With PBEsol, we obtain for NiAs<sub>2</sub> in Fm-3m, #225 (uniaxial strain ε = +1.5% along [110]) a density of states within about 0.2 eV of the Fermi level of 0.300 states/eV per atom, a mean Fermi velocity of 5.496 10⁵ m/s, an energy relative to the unstrained cell of 0.940 meV/atom and a uniaxial stress, positive in tension of 1.224 GPa.
Calculations on Ag5CuSn2 in Pmm2 (+3% biaxial strain in the (001) plane) with PBE yield a density of states within about 0.2 eV of the Fermi level of 0.249 states/eV per atom.
With PBEsol, we obtain for ZrNb2N3 in I4/mmm a density of states within about 0.2 eV of the Fermi level of 0.411 states/eV per atom.
With PBEsol, we obtain for Co<sub>3</sub>NiC<sub>2</sub> in Pm, #6 (-1.2% (001) biaxial strain) a density of states within about 0.2 eV of the Fermi level of 0.613 states/eV per atom, an energy relative to the unstrained cell of 2.736 meV/atom and a mean in-plane stress, positive in tension of -4.105 GPa.
Calculations on AlCu in P-1, #2 (uniaxial strain ε = +2% along [001]) with PW91 yield a density of states within about 0.2 eV of the Fermi level of 0.220 states/eV per atom.
Calculations on Pt<sub>4</sub>GeV in P-6m2, #187 (-1.2% (0001) biaxial strain) with r2SCAN (remark: doubtful: the average over energy may be far from the value at the Fermi level itself, and can even change the other way) yield a density of states within about 0.2 eV of the Fermi level of 0.786 states/eV per atom.
With PBE+SOC, we obtain for AgNiAsBr in R3m (at 3 GPa) a density of states within about 0.2 eV of the Fermi level of 0.631 states/eV per atom and a mean Fermi velocity of 3.372 10⁵ m/s.
With WC, we obtain for CdSnSeTe in R3m, #160 a density of states within about 0.2 eV of the Fermi level of 0.183 states/eV per atom and a mean Fermi velocity of 5.234 10⁵ m/s.
With PBEsol, we obtain for hexagonal antiperovskite NaBa<sub>3</sub>N (-1% (10-10) biaxial strain) a density of states within about 0.2 eV of the Fermi level of 0.758 states/eV per atom, an energy relative to the unstrained cell of 0.776 meV/atom and a mean in-plane stress, positive in tension of -0.277 GPa.
Calculations on CuRuRhNi in F-43m (on the lattice of CuRuCoNi) with r2SCAN yield a density of states within about 0.2 eV of the Fermi level of 0.835 states/eV per atom, a mean Fermi velocity of 2.246 10⁵ m/s, a spin polarisation near the Fermi level of 24.21 % and a largest spin moment on one atom of 0.161 μB.
With PBE, we obtain for Co<sub>3</sub>PtGeSi<sub>3</sub> in R3, #146 (+0.75% (11-20) biaxial strain) a density of states within about 0.2 eV of the Fermi level of 0.463 states/eV per atom, an energy relative to the unstrained cell of 1.210 meV/atom and a mean in-plane stress, positive in tension of 2.160 GPa.
With PBEsol, we obtain for Zr5Al2C3 in R-3m (-2.4% uniaxial strain along [0001]) a density of states within about 0.2 eV of the Fermi level of 0.290 states/eV per atom, an energy relative to the unstrained cell of 6.935 meV/atom and a uniaxial stress, positive in tension of -5.610 GPa.
Calculations on GeSi3C4 in Cm (+1% biaxial strain in the (001) plane) with GFN1-xTB (tight binding) yield a density of states within about 0.2 eV of the Fermi level of 0.166 states/eV per atom, an energy relative to the unstrained cell of 2.101 meV/atom and a mean in-plane stress, positive in tension of 2.825 GPa.
With PBE, we obtain for ZrV<sub>3</sub>N<sub>4</sub> in R-3m, #166 (2 GPa) (remark: doubtful) a density of states within about 0.2 eV of the Fermi level of 0.742 states/eV per atom.
Calculations on PdSi in Pm-3m, #221 (1.5 GPa) with PBEsol yield a density of states within about 0.2 eV of the Fermi level of 0.328 states/eV per atom and a mean Fermi velocity of 9.417 10⁵ m/s.
With PBEsol+U, we obtain for CaY2CrO6 in R-3 a density of states within about 0.2 eV of the Fermi level of 0.481 states/eV per atom, a spin polarisation near the Fermi level of 100 % and a largest spin moment on one atom of 2.342 μB.
Calculations on NaCl-type GaP with PBEsol+D3 yield a density of states within about 0.2 eV of the Fermi level of 0.527 states/eV per atom and a mean Fermi velocity of 8.296 10⁵ m/s.
With r2SCAN, we obtain for a sheet of TiSe2 (-1.2% biaxial strain in its plane) a density of states within about 0.2 eV of the Fermi level of 0.213 states/eV per atom, an energy relative to the unstrained cell of 3.937 meV/atom and a mean in-plane stress, positive in tension of -1.117 N/m.
Calculations on WVN2 in P3m1 with WC yield a density of states within about 0.2 eV of the Fermi level of 0.854 states/eV per atom and a mean Fermi velocity of 1.927 10⁵ m/s.
Calculations on TiCoGa5 in P4/mmm (at 3 GPa) with PBEsol yield a density of states within about 0.2 eV of the Fermi level of 0.410 states/eV per atom.
With PBE, we obtain for Ta<sub>3</sub>Nb<sub>3</sub>C<sub>2</sub>N in P3, #143 a density of states within about 0.2 eV of the Fermi level of 0.338 states/eV per atom.
Calculations on face-centered cubic Zr with MS2 yield a density of states within about 0.2 eV of the Fermi level of 1.438 states/eV per atom, a mean Fermi velocity of 4.892 10⁵ m/s and an energy relative to the hcp structure of 47.74 meV/atom.
With r2SCAN, we obtain for Ru<sub>3</sub>Ni in P-6m2, #187 (+3% (0001) biaxial strain) a density of states within about 0.2 eV of the Fermi level of 0.955 states/eV per atom, a mean Fermi velocity of 4.199 10⁵ m/s, an energy relative to the unstrained cell of 40.67 meV/atom and a mean in-plane stress, positive in tension of 15.59 GPa.
With LDA, we obtain for Ni<sub>3</sub>Sn<sub>4</sub> in C2/m, #12 a density of states within about 0.2 eV of the Fermi level of 0.391 states/eV per atom.